DFT results

Calculations on Ga<sub>2</sub>ZnV (space group No. 119) with r²SCAN yield a magnetic moment of 0.25 μB/atom.

Calculations on Ga<sub>2</sub>MnTeSe<sub>3</sub> (space group No. 1) with r2SCAN+rVV10 yield a magnetic moment of 0.00 μB/atom.

Calculations on Cu<sub>2</sub>La<sub>2</sub>O<sub>5</sub> (space group No. 12) with r²SCAN yield a magnetic moment of 0.00 μB/atom.

Calculations on quadruple perovskite Fe<sub>4</sub>Cu<sub>3</sub>GdO<sub>12</sub> with r2SCAN+U yield a magnetic moment of 0.00 μB/atom.

With r2SCAN+rVV10, we obtain for CuCN<sub>2</sub> (copper carbodiimide) (space group No. 63) a magnetic moment of 0.00 μB/atom.

Calculations on Au<sub>2</sub>PdNiO<sub>4</sub> (space group No. 12) with r2SCAN+U yield a magnetic moment of 0.00 μB/atom.

With r2SCAN+U, we obtain for NiSnP<sub>2</sub>O<sub>8</sub> (space group No. 11) a magnetic moment of 0.00 μB/atom.

With r²SCAN, we obtain for Co<sub>4</sub>Cu<sub>3</sub>CaO<sub>12</sub> (space group No. 204) a magnetic moment of 0.05 μB/atom.

With r2SCAN+U, we obtain for double perovskite ReCoBa<sub>2</sub>O<sub>6</sub> a magnetic moment of 0.20 μB/atom.

Calculations on Fe<sub>2</sub>ThSiC (space group No. 63) with r²SCAN yield a magnetic moment of 0.00 μB/atom.

With r²SCAN, we obtain for Ca<sub>4</sub>GdO(BO<sub>3</sub>)<sub>3</sub> (gadolinium calcium oxyborate) (space group No. 8) a magnetic moment of 0.00 μB/atom.

Calculations on Co2GeO4 (space group R-3m) with r2SCAN+U yield a magnetic moment of 0.00 μB/atom.